DFT results

## Ag₂Pd₆S (space group Fm3̄m, #225), neutral vacant S site (VS)
r²SCAN results
change in net magnetic moment per vacancy: 0.00 μB